Simulation summary

Task: estimate the MACE-MPA-0 (machine-learned potential) result for MnRu$_{4}$Pb$_{3}$ (#139) ((001) in-plane biaxial strain of +1.6%, no out-of-plane cell relaxation).
Answer: strain energy per atom 9.201 meV/atom and avg. in-plane stress (+ = tension) 5.086 GPa

Q: What does rev-vdW-DF2 give for Hf$_{2}$ZrSnS$_{8}$ (#10)?
A: The ΔE$_{f}$ is -1.37 eV/atom.

Q: What does HSE06 give for UZnGa (P63/mmc)?
A: The net magnetic moment μ is 0.96 μB/atom.

Q: What does PBEsol give for CaFe$_{2}$Si$_{2}$ (#139) (-1% strain applied along the [001] axis)?
A: The net magnetic moment μ is 0.24 μB/atom.

Q: What does LAK give for MgHgGe$_{2}$P$_{4}$ (#82) (+2.4% strain along the [001] axis, no transverse cell relaxation)?
A: The photon energy at which the absorption coefficient reaches 10 μm⁻¹ is 2.337 eV, the reflectance R at λ = 589 nm is 34.53 %, the refractive index at a wavelength of 589 nm is 3.839, the extinction coefficient at 589 nm is 0.202, the refractive index at a wavelength of 193 nm is 1.712 and the extinction coefficient at 193 nm is 2.304.

Task: estimate the DD-RSH-CAM result for argyrodite Li$_{6}$PO$_{5}$Br.
Answer: calculated smallest valence-to-conduction band gap at the same k-point 9.060 eV

Q: What does r2SCAN give for In2SnS (I-42d) (+1.5% biaxial strain in the (001) plane)?
A: The strain energy per atom is 2.135 meV/atom and the avg. in-plane stress (+ = tension) is 0.756 GPa.

Task: estimate the r2SCAN result for Li$_{2}$GeTe$_{3}$ (#44).
Answer: volume 30.3 Å³ per atom

Q: What does r2SCAN+D3(BJ) give for Ta$_{2}$HfS$_{2}$Se$_{4}$ (#156)?
A: The crystal density is 7.474 g/cc, the average nearest-neighbor distance is 2.579 Å, the lattice parameter a is 3.470 Å, the c is 19.61 Å and the ⟨d⟩ from the Hf site to its 6 NNs is 2.540 Å.

Task: estimate the r2SCAN+D3(BJ) result for Hf$_{4}$ZrSSe$_{9}$ (#156).
Answer: ΔE$_{f}$ -1.59 eV/atom

Task: estimate the r2SCAN+rVV10 result for GaBP$_{2}$ (#39) (remark: doubtful: the gap is so narrow that the bands may be inverted).
Answer: orientationally averaged effective hole mass (harmonic average) 0.432 m_0

Task: estimate the optB88-vdW result for La$_{3}$Zn$_{2}$N$_{3}$P$_{2}$ (#139) (remark: doubtful: it includes the strain energy of another functional's geometry).
Answer: ΔE$_{f}$ -0.95 eV/atom

Task: estimate the r2SCAN+D3(BJ) result for C$_{7}$H$_{5}$P (#7).
Answer: ΔE$_{f}$ 0.21 eV/atom

Q: What does PET-OMAD-S (machine-learned potential) give for In$_{3}$Al$_{2}$As$_{2}$Sb$_{3}$ (#8)?
A: The volume is 29.6 Å³ per atom.

Task: estimate the LDA result for ordered Hf$_{0.5}$Ti$_{2.5}$Sn$_{2}$ (#83) ((001) in-plane biaxial strain of -0.75%).
Answer: calculated band gap 0.00 eV

Task: estimate the HSE06 result for In7Te10 (R32) (+0.75% biaxial strain in the (0001) plane).
Answer: calculated band gap 1.75 eV